DFT results

formula  space group  case  theory  remark  result  observed
CoCrFe16Mg6NO31  P1  -  r2SCAN  -  total magnetic moment per atom 0.89 Bohr magnetons per atom  -
Fe7Al27N34  C222  -  r2SCAN  -  highest magnetic moment on any atom 3.34 μB; magnetization 0.00 T  -
tin niobium telluride Sn3NbTe5  P1  -  r2SCAN+rVV10  the magnetic order is undecided  total magnetic moment per atom 0.09 Bohr magnetons per atom  -
barium chromium ruthenium oxide BaCr2RuO6  C2/m  -  r2SCAN+U  -  theoretical density 5.14 g cm⁻³; signed distance to the hull of all other phases (positive above) 38 meV atom⁻¹  -
I2O3Si2  Ccc2  -  HSE06  -  theoretical direct gap E_g^dir 5.07 eV  -
hafnium zirconium carbide Hf6Zr2C  P-3m1  -  r2SCAN  -  theoretical bandgap energy 0.00 eV  -
cobalt platinum gallium telluride CoPtGa2Te6  P-3m1  -  r2SCAN+rVV10  the magnetic order is undecided  total magnetic moment per atom 0.05 Bohr magnetons per atom  -
Fe3O4  Pmma  -  r2SCAN+U  -  theoretical density 4.99 g cm⁻³  Fe3O4 (inverse spinel, Fd-3m): density 5.2 g/cm³
magnesium cobalt oxide MgCo2O3  Cmmm  -  r2SCAN+U  -  theoretical bandgap energy 2.81 eV  -
ordered Sr0.5Ca0.5AuAs  P-62m  -  r2SCAN+rVV10  -  formation energy from the elements -0.91 eV per atom  -
ScNi2B2C  I4/mmm  -  the RPA on formation and cohesion (on r2SCAN's orbitals)  -  formation energy E_f at the RPA level -0.46 eV per atom; RPA cohesive energy 5.58 eV per atom  -
sodium nickel cobalt oxide Na2NiCoO4  P2/m  -  r2SCAN  -  shear modulus 69 GPa; elastic modulus (E) 179 GPa  -
chromium gallium carbide  P63/mmc  -  r2SCAN  -  total magnetic moment per atom 0.00 Bohr magnetons per atom  -
yttrium aluminum hydride Y3AlH4  P4/mmm  -  r2SCAN  -  shear modulus 51 GPa; elastic modulus (E) 126 GPa  -
Ba4Sb2Se  I-42d  -  r2SCAN+rVV10  -  bulk modulus B_0 31 GPa  -
magnesium neptunium ruthenium oxide MgNpRuO6  P-1  -  r2SCAN  -  volume 11.7 Å³/atom  -
copper nickel oxide Cu2NiO3  P-1  -  r2SCAN+U  -  theoretical direct gap E_g^dir 0.60 eV  -
copper vanadium oxide CuVO3  R3c  -  a learned potential, on a structure that the potential relaxed and DFT didn't  -  mean atomic volume of the structure optimised with a machine-learned potential and not with DFT 9.85 Å³/atom; formation energy from a machine-learning potential on its own relaxed structure without DFT relaxation -1.761 eV per atom; energy relative to competing phases from a machine-learning potential, on a geometry optimized with the potential but not with DFT 57 meV atom⁻¹  -
manganese iron selenide Mn4Fe3Se8  P-3m1  double counting: fixed, bands: pbesol, kelvin: 600  PBEsol+DMFT at 600 K with a fixed double counting, paramagnetic  -  E_g (DMFT, paramagnetic) 0.0 eV; DMFT long-time local moment along one axis in the paramagnetic state, maximum over sites 4.18 μB; maximum instantaneous local moment along a single axis (DMFT) 4.26 μB  -
Zn3O2  P-4m2  -  r2SCAN  -  formation energy from the elements -1.14 eV per atom  -
BaCr5Fe3  P4/nmm  -  r2SCAN  the magnetic order is undecided  total magnetic moment per atom 0.37 Bohr magnetons per atom  -
sodium copper oxide Na4CuO3  Cm  -  r2SCAN+U  -  volume 13.2 Å³/atom  -
potassium sodium titanium fluoride KNaTiF6  Pna21  -  r2SCAN+rVV10  -  theoretical bandgap energy 5.59 eV  -
In3AsS6  P1  -  r2SCAN+rVV10  -  total magnetic moment per atom 0.00 Bohr magnetons per atom  -
aluminum monoxycarbide  Pbca  nonmagnetic calculation  r2SCAN+rVV10  -  theoretical density 2.84 g cm⁻³; cohesive energy per atom 6.05 eV per atom  Al2CO (wurtzite, P63mc): density 3.09 g/cm³ (X-ray density)
AlClF4  P21/c  -  r2SCAN  -  shear modulus 34 GPa; elastic modulus (E) 78 GPa  -
Li12AgTi5Si6O29  Cmm2  -  r2SCAN  the magnetic order is undecided  total magnetic moment per atom 0.02 Bohr magnetons per atom  -
zinc iron tantalum oxide Zn2FeTa2O8  C2/c  -  r2SCAN+U+rVV10  the magnetic order is undecided  total magnetic moment per atom 0.31 Bohr magnetons per atom  -
Sc2B  P-3m1  -  r2SCAN  -  theoretical density 3.22 g cm⁻³; signed distance to the hull of all other phases (positive above) 23 meV atom⁻¹; cohesive energy per atom 5.18 eV per atom; total density of states (TDOS) at E_F 0.57 per eV per atom  -
chromium ruthenium silicide CrRu7Si8  R3  -  r2SCAN  -  highest magnetic moment on any atom 2.51 μB; magnetization 0.00 T; abs(P(E_F)) 0.00 %; energy by which FM order is favored over the best competing order -17 meV per magnetic atom  -
scandium cobalt nickel arsenide ScCoNi3As4  P21/c  -  r2SCAN+rVV10  -  total magnetic moment per atom 0.00 Bohr magnetons per atom  -
Ga2Se  P-3  -  r2SCAN+rVV10  -  total magnetic moment per atom 0.00 Bohr magnetons per atom  -